Calculated properties

r²SCAN+SOC predicts that Bi2 Ge3 Te6 in R-3m, no. 166 (remark: The undoped crystal's own electrons and holes change the coefficient by 10 μV/K or more up to 10¹⁸ per cm³ at 300 K, up to 10²⁰ at 600 K and up to 10²⁰ at 900 K, and the second set's often at heavier doping and lower temperature too. Those values hang on the gap, and on giving electrons and holes the same relaxation time. r2SCAN usually makes a gap too narrow. HSE06 gives these bands a gap of 0.19 eV) has a undoped Seebeck coefficient (a, 600 K) of 100 μV/K, a undoped Seebeck coefficient (a, 900 K) of 70 μV/K, a undoped Seebeck coefficient (c, 300 K) of 501 μV/K, a undoped Seebeck coefficient (c, 600 K) of 410 μV/K and a undoped Seebeck coefficient (c, 900 K) of 299 μV/K.
r²SCAN+SOC predicts that Fe3 Ru2 V4 in P-3m1, no. 164 has an orbital moments (spins along c, Ru) of 0.017 μB and an orbital moments (spins along a, Ru) of 0.019 μB.
DFT-r2SCAN predicts that Au2 Ba8 Ni1 in C2/m, no. 12 has a mean Bader basin volume (Ba) of 47.4 Å³, a mean Bader basin volume (Ni) of 44.6 Å³ and a mean Bader basin volume (Au) of 53.4 Å³.
DFT-r2SCAN predicts that F2 N4 Sr5 Ta1 in Amm2, no. 38 has a net moment of 0.0 μB per atom.